Q: What does PET-MAD-S 1.6 (machine-learned potential) give for LiMoOsGa (F-43m)?
A: The V/N is 13.8 A^3/atom.